r²SCAN+rVV10 gives Fm-3m LaS(100) on Im-3m W(110) a work of separation of 1.92 J/m², a shortest distance across of 2.66 Å and a contact potential of -2.95 eV.

r²SCAN+rVV10 gives PtSb(10-11) grown on K2PtS2(011) a shortest distance across of 2.37 Å and an interface dipole of 2.40 eV.